First-principles data

Calculations on the gas-phase ligand exchange HfH3(CH3O) + BH3 → HfH4 + BH2OCH3 with collision-limit rate theory on ωB97M-V//ωB97X-D3(BJ) (remark: not checked against measurements; no saddle was found, and the real rate may be far lower; the pair may be trapped as a complex) yield an upper limit to log10 of the reaction efficiency k/k<sub>coll</sub> at 100 °C (high-pressure limit) of -10.0, an upper limit to log10 of the reaction efficiency k/k<sub>coll</sub> at 200 °C (high-pressure limit) of -7.9, an upper limit to log10 of the reaction efficiency k/k<sub>coll</sub> at 300 °C (high-pressure limit) of -6.6 and an upper limit to log10 of the reaction efficiency k/k<sub>coll</sub> at 400 °C (high-pressure limit) of -5.7.

Calculations on an O atom (neighbours In at 2.20 Å (which has 6 O), In at 2.21 Å (6 O), In at 2.23 Å (6 O), In at 2.31 Å (6 O)) in amorphous In<sub>2</sub>O<sub>3</sub> (a-In<sub>2</sub>O<sub>3</sub>) (undefected host, quenched structure no. 6, broadening width 1 eV, energies corrected to reproduce the experimental peak in ZnO) with r2SCAN with a full core hole (remark: such values missed their lab check; a learned potential made the glass) yield a leading-edge position of the O K-edge XAS at σ<sub>abs</sub> = 0.25 Mb of 531.38 eV, an O K-edge XAS intensity-weighted average energy (IWAE, 528–548 eV) of 538.11 eV, a 1st peak energy in O K-XANES (of 3 peaks) of 533.7 eV, a hν at the 2nd of 3 O K-edge absorption maxima of 538.4 eV and an O K-edge XANES peak position (peak 3 of 3) of 544.6 eV.

With r²SCAN, we obtain for interstitial sodium at an undissociated basal-plane screw dislocation in hexagonal GaN (#186) (Burgers vector 1/3⟨11-20⟩, line along ⟨11-20⟩, core structure: shuffle set, in the middle of a six-membered ring, one defect per 12.7 Å of line) a nearest-neighbor distance of Na at the dislocation core, charge state +1 of 2.07 Å, a Löwdin Q(Na), core site, charge state +1 of 0.85 e, a separation between the most favourable binding site and the centre of the dislocation core in charge state +1 of 1.0 Å and a percentage excess in Voronoi volume, in the pristine core, at its preferred site in charge state +1 of 2.3 %.

With optB88-vdW//rev-vdW-DF2, we obtain for CH<sub>3</sub>C(CH<sub>3</sub>)C(CH<sub>3</sub>)CH<sub>3</sub>/RuAl(110) with mixed Al/Ru termination (remark: the same calculation in rev-vdW-DF2 missed its lab check) an adsorption energy E<sub>ads</sub> (negative = bound) of -1.16 eV and a reaction energy of formation from gaseous CH<sub>4</sub> and gaseous H<sub>2</sub> of 3.31 eV.

With HSE06, we obtain for Co<sub>i</sub> in corundum (Al<sub>2</sub>O<sub>3</sub>) (charge +1, spin 1, about S6 symmetry, nucleus: Al with 6 O at 1.83 to 2.03 Å, 2.81 Å from the atom with the most spin, mean of 6 alike) an e²qQ/h of ²⁷Al of 1.99 MHz, a η of 0.75 and an atomic spin population (Voronoi partitioning) of -0.002 electrons.

Calculations on B<sub>Si</sub>–C<sub>Si</sub> in 4H-SiC (4H polytype, charge 0, spin 1/2, on the quasi-cubic site of Si and the quasi-cubic site of Si, about C1 symmetry, nucleus: C with 1 C at 1.57 Å and 2 Si at 1.90 to 1.92 Å, with the most spin) with HSE06 yield an A<sub>iso</sub>(¹³C) of 95.1 MHz, an axial component b of the carbon-13 hyperfine tensor (A∥ = a + 2b) of 61.0 MHz, an atomic spin population (Voronoi partitioning) of 0.673 electrons, a N<sub>s</sub>↑ − N<sub>s</sub>↓ in the atom's PAW sphere of 0.025 electrons and a local p-channel spin population (PAW-sphere projection) of 0.343 electrons.

Calculations on a free-standing (0001) film of 7 cation layers cut from wurtzite (P63mc) ZnO (2×2 cell, with 2 × (OH⁻ added on the positive face and H⁺ added on the negative face), doped with 1 Mg for Zn per 36 Å² cell, dopants in the outermost cation layer at the polarization's positive face) with PBEsol on r2SCAN+rVV10 geometries (remark: not checked against measurements; sensitive to the arrangement of H) yield a change in E<sub>vac</sub>(positive polar face) − E<sub>vac</sub>(negative polar face) due to doping of -0.13 eV.

With r2SCAN+rVV10//rev-vdW-DF2, we obtain for hydrogen atom adsorbed on Al/Ir-terminated IrAl (110) with a prior H coverage of 11.7 per nm² (surface cell area 1.02 nm²) (remark: the same calculation in rev-vdW-DF2 missed its lab check on clean surfaces) a ΔE<sub>f</sub> (vs. H<sub>2</sub>(g)) of -0.69 eV and a coverage-induced change in adsorption energy from the clean surface (positive if weaker) of 0.04 eV.

With LAK on r2SCAN geometries, we obtain for GaAlAs<sub>2</sub> in the P-4m2 structure with 3.12% substitution of As by Si (6.8×10²⁰ cm⁻³) (long-range-ordered alloy, regularly spaced neutral dopants, constrained to the pristine r2SCAN cell, no SO coupling) (remark: the same calculation in HSE06 missed its lab check) a Moss–Burstein shift from rigid-band doping of the pure host to the same hole concentration of 0.220 eV, a rigid-band optical mass of the undoped host at the same hole density of 0.498 mₑ and an unscreened plasmon energy of the undoped host at matched hole density in the rigid-band approximation (RBA) of 1.38 eV.

Calculations on (Ca, Hf) co-substituted perovskite SrTiO<sub>3</sub> (2 Ca on Sr sites and 2 Hf on Ti sites per 8 formula units) (single SQS, zero stress, space group P1) with r2SCAN+rVV10 (remark: not checked against measurements) yield a ⟨Ca–X⟩ bond length of 2.552 Å, a d<sub>min</sub> of Ca bonds of 2.354 Å, an ECoN(Ca) of 8.1, a maximum Ca displacement from the ideal position of 0.33 Å, a ⟨Sr–X⟩ bond length of 2.689 Å and a d<sub>min</sub> of Sr bonds of 2.458 Å.

Calculations on an N atom (in a molecule with no bond to the surface; bonded to B and 2 C; accepting an H bond from O; one of 3 alike) of intact adsorbed B(NMe2)3 on hydroxylated α-cristobalite SiO<sub>2</sub>(101) (single silanols, 4.9 OH/nm²) (adsorption density 0.61 nm⁻²) with PBEsol ΔSCF on r2SCAN+rVV10 geometries (remark: its lab check passed, but had no case like this) yield a N 1s binding energy (referenced to the vacuum level of the adsorbate-free surface, calibrated to one measured line) of 404.64 eV.

With rev-vdW-DF2, we obtain for an ordered monolayer of the phosphonic acid C10H6F17O3P (R-PO(OH)2 → RPO3H* + H*, R = 1H,1H,2H,2H-perfluorodecyl, H* on a surface anion) on pristine AlN(10-10) (packing density 3.24 molecules/nm², 1 per supercell) (remark: this kind of calculation missed its lab check; such changes were mostly too negative; protons moved, so the layer isn't quite the equation's product) a Φ<sub>coated</sub> − Φ<sub>uncoated</sub> (step in E<sub>vac</sub> at zero band bending) of 2.64 eV.